- LiLa5Si4ON10 (space group #1): r²SCAN shear modulus μ 77 GPa, modulus of elasticity 196 GPa
- Ta2Se3 (space group #11): r²SCAN mean atomic volume 20 Å³/atom
- Nb2CoAl3 (space group #194), element: Al: r²SCAN principal component of the electric field gradient at the aluminum nucleus -1.15 10²¹ V/m², asymmetry parameter of the electric field gradient at the aluminum site 0.24, CQ(²⁷Al) 4.06 MHz, highest ²⁷Al NQR frequency 1.20 MHz
- Sc2Hf5Tl2Al2C4 (space group P-3m1), (0001) surface: r²SCAN (remark: on the Sc side of (0001), next to Sc) dissociative chemisorption energy of H2 with fragments on neighbouring sites at the r²SCAN level -2.20 eV
- 4Hb-TaS2 (space group #194): r2SCAN+rVV10 enthalpy of formation -1.2 eV atom⁻¹; vs observed: TaS2 (phase not stated): formation enthalpy = -84.6 kcal/mol, or -1.22 eV/atom (298 K)
- Ba2SrSi4 (space group P42/mnm), (221) surface: r²SCAN γ_surf 0.7 J m⁻²
- W2O7 (space group #146): r²SCAN (remark: the magnetic order is undecided) maximum magnetic moment on an individual atom 0.57 μ_B, magnetisation μ0M 0.09 T, ferromagnetic stabilization energy relative to the lowest competing magnetic order 0.0 meV per magnetic atom
- Cs2Pr6MgBr20 (space group #225): r2SCAN+rVV10 mean atomic volume 31 Å³/atom
- V5O4 (space group #12): r²SCAN mean atomic volume 10 Å³/atom
- LuSc3O6 (space group R3): r²SCAN calculated density 5.56 g/cm3, signed distance to the hull of all other phases (positive above) 43 meV atom⁻¹, cohesion energy 7.16 eV atom⁻¹
- TlBiTe2 (space group R-3m), no spin: r2SCAN+rVV10 shear modulus μ 20.5 GPa, modulus of elasticity 51.4 GPa
- IrIn3 (space group #82): r²SCAN shear modulus μ 11 GPa, modulus of elasticity 31 GPa
- ZnCrO4 (space group #82): r²SCAN calculated density 2.66 g/cm3, signed distance to the hull of all other phases (positive above) 62 meV atom⁻¹, cohesion energy 4.43 eV atom⁻¹
- Zr3Fe3SiP2 (space group #189), hydrogen interstitial defect (H(i)): r²SCAN binding energy of a single interstitial H atom -0.29 eV, ΔV on adding one H atom 1.7 Å3, change in total cell magnetisation on addition of one hydrogen atom 0.04 μ_B
- Cu3Au-type ZrIr3: r²SCAN enthalpy of formation -0.8 eV atom⁻¹
- ordered PdHg0.75Cd0.25 (space group #139), (100) surface: r²SCAN γ_surf 1.0 J m⁻²
- Mg2CdBe2Te5 (space group #5): HSE computed lowest direct bandgap 3.14 eV, computed electronic band gap Eg with SOC included 2.70 eV
- GaAlTe3 (space group #9), (13-3) surface: r2SCAN+rVV10 γ_surf 0.5 J m⁻²
- Ag2SiSe3 (space group #36): r2SCAN+rVV10 shear modulus μ 12 GPa, modulus of elasticity 34 GPa
- Li2Zr7N10 (space group C2/m): r²SCAN mean atomic volume 14 Å³/atom
- TlTa4Sb11O32 (space group #1): HSE computed band gap 2.4 eV
- LuCuSe2 (space group #156): r²SCAN hydrogenic donor binding energy 77.8 meV, effective donor Bohr radius aD 6.1 Å, ε_static (point-charge screening) 15.0
- Sr2MnTiO6 (space group #123): r²SCAN maximum magnetic moment on an individual atom 2.41 μ_B, magnetisation μ0M 0.00 T, ferromagnetic stabilization energy relative to the lowest competing magnetic order -56 meV per magnetic atom
- ScNbCN (space group R3m), (10-14) surface: r²SCAN γ_surf 1.4 J m⁻²